rev-vdW-DF2 gives Ti6O (P-31c) an energy of a P-31m structure above this one of 0.013 eV/atom.